DFT results

crystal & symmetry & functional & remark & E$_{f}$ [eV/atom] \\
\hline
Co3NiPtCu3Al8 & Pmm2 & DFT (PBEsol) & - & -0.52 \\
MnCrAl$_{2}$O$_{4}$Cl$_{4}$ & Fmm2, orthorhombic & DFT-LDA & doubtful: it includes the strain energy of another functional's geometry & -2.17 \\
Li4NCl & R-3m & revPBE & - & -0.90 \\
Sr$_{2}$CaAsBr$_{3}$ & P4/mmm, tetragonal & LAK & - & -2.13 \\
PbGeF$_{4}$ & P2$_{1}$, monoclinic & SevenNet-l3i5 (machine-learned potential) & doubtful: it includes the strain energy of another functional's geometry & -2.28 \\
Li$_{2}$Ag$_{2}$Cl$_{3}$Br & R3m, rhombohedral & revPBE+D3(BJ) & doubtful: it includes the strain energy of another functional's geometry & -1.24 \\
ScGa2Al3N6 & Cm & PET-MAD-S 1.6 (machine-learned potential) & - & -1.31 \\
Sn$_{4}$S$_{5}$Te$_{3}$ & R3m, rhombohedral & DFT (PBE) & - & -0.24 \\